First-principles data

At the DFT-r2SCAN level, NiSi (MnP-type), (011) twin boundary, Cl on Ni site (segregation site: most open Ni, boundary area per solute atom = 0.66 nm²) (remark: not checked against measurements) shows an energy of the segregated solute minus that of the solute on a substitutional site in bulk NiSi of -0.72 eV.